Calculated properties

rubidium chloride (No. 160), S-on-Cl substitution (S<sub>Cl</sub>) (site 2 of 2), 1 out of 14 by MACE-MPA-0 (machine-learned potential) → energy of substitution 3.2 eV
Sb<sub>4</sub>Te<sub>3</sub> (No. 166), Cd-on-Sb substitution (Cd<sub>Sb</sub>) (3-fold site), 1 out of 16 by PBEsol → energy of substitution 0.5 eV